Computed values

Compound  Space group  Theory  B0 [GPa]
C8H9N3O2S2  P-1  HSE06+D3(BJ)  13
NbNi2Al  P4/mmm  PET-OMat-S (machine-learned potential)  173
Hg3Zn3S4Se2  P3m1  Stillinger-Weber (force field)  75
Mg2Ga2Te2Se3  P-3m1  DFT (LDA)  41
Mg3HgAu2  P4/mmm  PET-OMat-S (machine-learned potential)  59
CoRu2Ag  P4/mmm  PET-OMat-S (machine-learned potential)  180
Ba3CdO4  Cmmm  DFT (LDA)  73
FeAg8  I4/mmm  EAM (force field)  116
TaVW6  Cmmm  DFT-r2SCAN  289
CuSn2  Fm-3m  vdW-DF-C09  70
MgSnF6  Fm-3m  MACE-MPA-0 (machine-learned potential)  71
Pb3CdTe4  R-3m  PET-OMAD-S (machine-learned potential)  43